Simulation summary

1. cubic CoNi3Si8 (space group Pm-3m, no. 221), isolated Ta impurity: DFT-r2SCAN (remark: it replaces Si) E_sol at the solubility limit 1.99 eV, volume difference relative to the pure host 9.5 Å³ per solute atom, strongest solute–vacancy binding energy among neighboring sites -0.03 eV
2. orthorhombic Nb2PS10 (space group P21212, no. 18), neutral S vacancy (V_S), S-rich growth conditions, 4c site at fractional coordinates (0.2, 0.39, 0.42): r2SCAN+rVV10 defect formation energy 0.81 eV